cadmium mercury vanadium oxide (CdHgV2O6) (space group P1, no. 1), P1 ordered phase, 50% dissimilar pairs | PET-OMat-S (machine-learned potential) | energy measured from that of the P1 ordering with an unlike-pair fraction of 100% 0.344 meV atom⁻¹